[r2SCAN molecular dynamics] reconstruction of clean monoclinic HfO2(001) in which S was then put in place of O at 2.8 per nm², recoil ejection of Hf from the surface, kick along the outward normal to the Hf atom, which has 4 Hf-O and 2 Hf-S bonds to the surface and lies 1.16 Å below the highest atom, 1.06 nm² cell at 0 K, one trajectory after a recoil of 16.98 eV, the departing fragment being the kicked atoms with any ligands that hung on them, less any that have broken away: rise of the leaving fragment at t = 117.97 fs = 3.51 Å, rise of the leaving fragment at t = 154.83 fs = 4.01 Å, rise of the leaving fragment at t = 209.59 fs = 4.50 Å, rise of the leaving fragment at t = 270.78 fs = 5.01 Å, rise of the leaving fragment at t = 321.13 fs = 5.52 Å
[r2SCAN molecular dynamics] initially adsorbate-free Mo(110) slab with N added at an areal density of 4.8 nm⁻², recoil ejection of MoN from the surface, kick along the outward normal to the group MoN as a whole with ligands that it shared with its neighbours, which has 10 Mo-Mo, 1 Mo-N and 2 N-Mo bonds to the surface and whose Mo lies 0.94 Å below the highest atom, 0.84 nm² cell at 0 K, one trajectory after a recoil of 10.92 eV, the departing fragment being the kicked atoms with any ligands that hung on them, less any that have broken away: rise of the leaving fragment at t = 143.53 fs = 3.52 Å, rise of the leaving fragment at t = 191.17 fs = 4.02 Å
[r2SCAN molecular dynamics] fluorinated α-Al2O3(0001), with 15.3 bridging F per nm², then modified (O replaced by 2 F: 2.9 per nm²), recoil ejection of AlF from the surface, kick along the outward normal to the group AlF as a whole, which has 5 Al-F bonds to the surface and whose Al lies 1.35 Å below the highest atom, 1.37 nm² cell at 0 K, one trajectory after a recoil of 6.767 eV, the departing fragment being the kicked atoms with any ligands that hung on them, less any that have broken away (remark: may be off, as the trajectory didn't conserve energy well): rise of the leaving fragment at t = 9.86 fs = 0.51 Å, rise of the leaving fragment at t = 23.16 fs = 1.08 Å, rise of the leaving fragment at t = 38.45 fs = 1.52 Å, rise of the leaving fragment at t = 65.38 fs = 2.05 Å, rise of the leaving fragment at t = 101.28 fs = 2.52 Å, rise of the leaving fragment at t = 128.28 fs = 3.00 Å